Simulation summary

Mg2LiAlSe4 (I-42m) was studied in MACE-MPA-0+D3(BJ) (machine-learned potential), where its lowest zone-centre optic mode frequency (negative when imaginary) equals 72.30 cm-1.

Within rVV10, C4H5NO4Se (P-1) is found to have a lowest zone-centre optic mode frequency (negative when imaginary) of 55.01 cm-1.